HfPdZn4 (P4/mmm) | HSE | calculated E$_g$: 0.0 eV
CaSiSeO$_6$ (P312, trigonal) | HSE | calculated E$_g$: 5.3 eV
PtNi$_2$Si$_4$ (R$\bar{3}$m, rhombohedral) | SCAN+rVV10 | calculated E$_g$: 0.0 eV
Ta$_3$Te$_4$ (0001) (P6$_3$/m, hexagonal), 5.3 Å slab | HSE | calculated E$_g$: 0.0 eV
Fe$_3$CoPt$_4$ (P4/mmm, tetragonal) | HSE | calculated E$_g$: 0.0 eV
K3RbAuBr2Cl (Pm) | MN12-SX | calculated E$_g$: 3.5 eV
BaSr$_2$Pd (001) (Cmcm, orthorhombic), 20.7 Å slab | HSE12s | calculated E$_g$: 0.0 eV
SrAu$_2$AgAl$_2$ (11$\bar{2}$0) (P$\bar{3}$m1, trigonal), 8.8 Å slab | HSE | calculated E$_g$: 0.0 eV
Cd$_4$MgSeTe$_4$ (P1, triclinic) | PBEsol0 | calculated E$_g$: 2.1 eV
Na2AgAsS4 (I-4), (100) surface, 7.0 Å film | LDA | calculated E$_g$: 1.7 eV
La$_4$CuZn (110) (P4/mmm, tetragonal), 10.5 Å slab | HSE12 | calculated E$_g$: 0.0 eV
Hf$_4$Zr$_2$AlAs$_2$ (Amm2, orthorhombic) | HSE | calculated E$_g$: 0.0 eV
C$_3$NH$_5$Br (P$\bar{1}$, triclinic), sheet, 2L | HSE06+D3 | calculated E$_g$: 5.0 eV
RuCuAl$_2$ (110) (Fm$\bar{3}$m, cubic), 6.3 Å slab | BEEF-vdW | calculated E$_g$: 0.0 eV
NiAgF2 (R-3m), (11-20) surface, 7.3 Å film | HSE | calculated E$_g$: 0.0 eV
thallium trifluoride (010) (Pnma, orthorhombic), 7.1 Å slab | HSE | calculated E$_g$: 3.8 eV
CaMg2Cu2 (C2/m) | r²SCAN | calculated E$_g$: 0.0 eV
MnIr$_2$Ni$_6$ (100) (P$\bar{1}$, triclinic), 8.6 Å slab | TASK (remark: not the ground state) | calculated E$_g$: 0.0 eV
TaPd5Al4 (P4/mmm), (101) surface, 11.6 Å film | HSE | calculated E$_g$: 0.0 eV
OsOCl$_2$ (Immm, orthorhombic) | HSE06+D3(BJ) (remark: doubtful) | calculated E$_g$: 0.5 eV
zirconium ditelluride (110) (C2/m, monoclinic), 10.7 Å slab | HISS | calculated E$_g$: 0.0 eV
AuRhO$_2$ (10$\bar{1}$0) (P6$_3$/mmc, hexagonal), 10.6 Å slab | HISS+SOC | calculated E$_g$: 1.3 eV
Sc$_6$Ir$_3$RhCu$_2$ (Cm, monoclinic) | GGA-PBEsol | calculated E$_g$: 0.0 eV
RbUAuSe$_3$ (110) (Cmcm, orthorhombic), 4.0 Å slab | GGA-PBEsol | calculated E$_g$: 0.2 eV